r²SCAN+rVV10 run on 5-layer stack of BN in Ab Ca Ac Ca Ac stacking, site order: bottom to top, uppercase = anion finished: interlayer distance between the facing atomic planes of layers 1 and 2 from the bottom = 3.275 Å, interlayer distance between the facing atomic planes of layers 2 and 3 from the bottom = 3.269 Å, interlayer distance between the facing atomic planes of layers 3 and 4 from the bottom = 3.269 Å, interlayer distance between the facing atomic planes of layers 4 and 5 from the bottom = 3.285 Å
r²SCAN+rVV10 run on 5-layer stack of MoS2 in AbA CaC AbA BcB CbC stacking, site order: bottom to top, uppercase = anion finished: interlayer distance between the facing atomic planes of layers 1 and 2 from the bottom = 3.102 Å, interlayer distance between the facing atomic planes of layers 2 and 3 from the bottom = 3.092 Å, interlayer distance between the facing atomic planes of layers 3 and 4 from the bottom = 3.091 Å, interlayer distance between the facing atomic planes of layers 4 and 5 from the bottom = 3.119 Å
LDA run on stack of MoSe2, WSe2 and WSe2 (bottom to top) in AbA BcB AbA stacking, stacking listed bottom to top, anions in uppercase, layers strained to a common in-plane lattice constant (remark: not checked against measurements) finished: interlayer distance between the facing atomic planes of layers 1 and 2 from the bottom = 3.065 Å, interlayer distance between the facing atomic planes of layers 2 and 3 from the bottom = 3.082 Å
optB86b-vdW run on AbA BaB AbA BaB AbA-stacked 5-layer WS₂, site order: bottom to top, uppercase = anion (remark: not checked against measurements) finished: interlayer distance between the facing atomic planes of layers 1 and 2 from the bottom = 3.076 Å, interlayer distance between the facing atomic planes of layers 2 and 3 from the bottom = 3.075 Å, interlayer distance between the facing atomic planes of layers 3 and 4 from the bottom = 3.075 Å, interlayer distance between the facing atomic planes of layers 4 and 5 from the bottom = 3.076 Å
optB86b-vdW run on 4-layer stack of InSe in AbbA BaaB AccA CaaC stacking, site order: bottom to top, uppercase = anion (remark: not checked against measurements) finished: interlayer distance between the facing atomic planes of layers 1 and 2 from the bottom = 3.073 Å, interlayer distance between the facing atomic planes of layers 2 and 3 from the bottom = 3.002 Å, interlayer distance between the facing atomic planes of layers 3 and 4 from the bottom = 3.073 Å
LDA run on a 3-layer stack of MoSe2 in AbA CaC AbA stacking, sites lettered from the bottom, anions in capitals (remark: not checked against measurements) finished: interlayer distance between the facing atomic planes of layers 1 and 2 from the bottom = 3.043 Å, interlayer distance between the facing atomic planes of layers 2 and 3 from the bottom = 3.043 Å
rev-vdW-DF2 run on 4-layer stack of H-MoTe2 in AbA BcB CbC AcA stacking, site order: bottom to top, uppercase = anion (remark: not checked against measurements) finished: interlayer distance between the facing atomic planes of layers 1 and 2 from the bottom = 3.440 Å, interlayer distance between the facing atomic planes of layers 2 and 3 from the bottom = 3.403 Å, interlayer distance between the facing atomic planes of layers 3 and 4 from the bottom = 3.440 Å
optB86b-vdW run on a 3-layer stack of WSe2 in AbA BcB CaC stacking, sites lettered from the bottom, anions in capitals (remark: not checked against measurements) finished: interlayer distance between the facing atomic planes of layers 1 and 2 from the bottom = 3.197 Å, interlayer distance between the facing atomic planes of layers 2 and 3 from the bottom = 3.197 Å